DFT results

Formula & Space group & Theory & Remark & ΔH_mix relative to RuAl (Pm3̄m) and RuGe (Pm3̄m) [meV atom⁻¹] \\
\hline
Ru2AlGe & P4/mmm & RPA@r2SCAN & doubtful: the cell and its end members may not have kept one structure & -39.07 \\